Within HSE06-D3//r2SCAN+rVV10, SiCl4 on pristine rutile-type SnO2(110) (molecular adsorbate, areal density 0.78 nm⁻²) (remark: not checked against measurements; depends on the slab's thickness; at best metastable, as a reacted form is lower in r2SCAN+rVV10) is found to have an adsorption energy (negative if bound) of -1.03 eV.
Within r2SCAN+rVV10, Ta(NtBu)(NMe2)3 adsorbed on hydroxylated α-Al2O3(0001), with 15.3 bridging OH per nm² (coverage 0.73 per nm², intact) (remark: not checked against measurements) is found to have an adsorption energy (negative if bound) of -1.14 eV.
SiH(NMe2)3 adsorbed on bare Co(0001) (molecular adsorbate, areal density 1.19 nm⁻²) was studied in r2SCAN+rVV10 (remark: this method missed its lab check; at best metastable, as a reacted form is lower in r2SCAN+rVV10), where its adsorption energy (negative if bound) equals -1.38 eV.
Within ωB97M-V//r2SCAN+rVV10, MoCl5 adsorbate on a fluorinated m-ZrO2(-111) slab, 18.0 F atoms/nm² (molecular adsorbate, areal density 0.75 nm⁻²) (remark: not checked against measurements; the surface is metastable, as it has a lower form; a bond of the surface opens) is found to have an adsorption energy (negative if bound) of -0.92 eV.
Within ωB97M-V//r2SCAN+rVV10, BF3(ads) on β-Si3N4(0001), surface termination 6.0 NH2/nm² + 6.0 NH/nm² (molecular adsorbate, areal density 0.67 nm⁻²) (remark: not checked against measurements) is found to have an adsorption energy (negative if bound) of -1.44 eV.
Within r2SCAN+rVV10//rev-vdW-DF2, Ta(CH3O)5 adsorbed on Al-terminated Al3Ta(110) (remark: the same calculation in rev-vdW-DF2 missed its lab check; some starts fell apart, so it may be short-lived) is found to have an adsorption energy (negative if bound) of -3.80 eV and a formation energy (against Ta(s), CH4(g), H2O(g) and H2(g)) of -1.39 eV.
MeSH adsorbed on dried amorphous SiO2, with strained, exposed Si and 1.4 free OH per nm² (molecular adsorbate, areal density 0.69 nm⁻²) was studied in r2SCAN+rVV10 (remark: this method missed its lab check; one small patch, and a learned potential made the glass; the surface is metastable, as it has a lower form), where its adsorption energy (negative if bound) equals -0.98 eV.
cyclo[C(CHCH2)CHCHCHCHCH] adsorbed on Ru(0001) precovered with 2.0 CN per nm² (in-plane cell area 1.02 nm²) was studied in RPBE//rev-vdW-DF2 (remark: the same calculation in rev-vdW-DF2 missed its lab check on clean surfaces), where its adsorption energy (negative if bound) equals -1.37 eV and its change in adsorption energy from the clean surface (positive if weaker) equals -0.06 eV.
SiO on Al-terminated gamma-TiAl(110) was studied in rev-vdW-DF2 (remark: this method missed its lab check; some starts fell apart, so it may be short-lived), where its adsorption energy (negative if bound) equals -3.02 eV and its formation energy (against H2O(g), SiH4(g) and H2(g)) equals -1.71 eV.
Within r2SCAN+rVV10//rev-vdW-DF2, HI on the Al/Ni-terminated (110) surface of NiAl at an initial O coverage of 10.7 atoms nm⁻² (in-plane cell area 0.94 nm²) (remark: the same calculation in rev-vdW-DF2 missed its lab check on clean surfaces; the surface itself rearranges; an adsorbed state may be short-lived) is found to have an adsorption energy (negative if bound) of -0.57 eV.
Within RPBE//rev-vdW-DF2, CH3NC(CH3)NCH2 adsorbed on the Ir(111) surface (remark: the same calculation in rev-vdW-DF2 missed its lab check) is found to have an adsorption energy (negative if bound) of -1.62 eV and a formation energy (against CH4(g), NH3(g) and H2(g)) of 5.17 eV.
Within ωB97M-V//r2SCAN+rVV10, HF adsorbed on GaN(0001) with OH on 3/4 of the top Ga atoms and H2O on the remaining 1/4 (molecular adsorbate, areal density 0.95 nm⁻²) (remark: not checked against measurements; the slab has an unscreened polarization field; the surface is metastable, as it has a lower form) is found to have an adsorption energy (negative if bound) of -0.80 eV.